Task: estimate the r2SCAN meta-GGA result for Ga7N6(0001) surface (R3m).
Answer: surface energy 1.14 J/m^2